Calculated properties

formula & space group & case & theory & volume [Å³ per atom] \\
\hline
rhombohedral ZrHfCN & #160 & - & DFT-PBEsol & 12.0 \\
monoclinic Lu4Ag2LiCuS8 & #8 & biaxially strained by -2.25% in the (001) plane & PET-MAD-S 1.6 (machine-learned potential) & 20.6 \\